Calculated properties

DFT (r2SCAN) gives Ca3Pd7P4 [C2/m] a Bader partial charge averaged over Ca sites of 1.40 e, a Bader partial charge averaged over Pd sites of -0.30 e and a Bader partial charge averaged over P sites of -0.53 e.